With HSE06, we obtain for Li2CdSiSe2STe (No. 8) (remark: doubtful: it includes the strain energy of another functional's geometry) a ΔE_mix vs. Cm Li2CdSiSe3Te and Cm Li2CdSiS3Te of -2.773 meV atom⁻¹.